{"formula": "Hf₃ZrC₂N₂", "sg": "#6", "case": "[001] axis strained uniaxially by -0.5%", "xc": "DFT (PBEsol)", "longest N–neighbour distance in the first coordination sphere [Å]": 2.312, "⟨ε⊥⟩ [%]": 0.110}
{"formula": "ZrTi5N6", "sg": "C2/m", "case": "+2.4% uniaxial strain along [100]", "xc": "DFT (PBE)", "longest N–neighbour distance in the first coordination sphere [Å]": 2.242, "⟨ε⊥⟩ [%]": -0.589}